TeSeO<sub>4</sub> [C2] by r2SCAN+D3(BJ) (remark: doubtful: it includes the strain energy of another functional's geometry) → ΔE<sub>f</sub> -0.88 eV/atom
Mn2ReAl5 [Amm2] by PBEsol → ΔE<sub>f</sub> -0.16 eV/atom
AlNi<sub>2</sub>Mg<sub>2</sub> [Immm] by MACE-MPA-0 (machine-learned potential) → ΔE<sub>f</sub> -0.32 eV/atom
GaCo<sub>3</sub>Mn<sub>2</sub> [P-3m1] by r2SCAN (remark: doubtful: it includes the strain energy of another functional's geometry) → ΔE<sub>f</sub> -0.19 eV/atom